{"formula": "post-reactive complex for InCl3 + SiH(CH3)3 → InHCl2 + SiCl(CH3)3 (ligand exchange, gas phase)", "case": "singlet", "xc": "ωB97X-D3(BJ)", "entropy minus the summed entropies of the isolated reactants, all at 1 bar and 298 K [J/(mol K)]": -146.7, "Hirshfeld group charge Q of the atoms originating from the first reactant [e]": -0.16}